[PBEsol] Sr₃SiO [Imma], Sb on the Si site, on 1 of 8 sublattice sites: computed electronic gap between occupied and empty levels = 0.000 eV